According to r2SCAN+rVV10, adsorption system of PCl3 on hydroxylated Al2O3(0001) (α phase), 15.3 bridging OH nm^-2 (coverage 0.73 per nm², reacted: split into PCl2 (on O) and HCl (with H from the surface, unbound), 1 P-Cl bond opened) (remark: not checked against measurements; other products may be lower) has a reactive adsorption energy from the gas (negative if exothermic) of -1.07 eV.